First-principles data

Compound, Space group, Theory, E_form [eV/atom]
TiNbZn6, P4/mmm, PET-OMat-S (machine-learned potential), -0.19
Co2In3, P-3m1, SevenNet-l3i5 (machine-learned potential), 0.02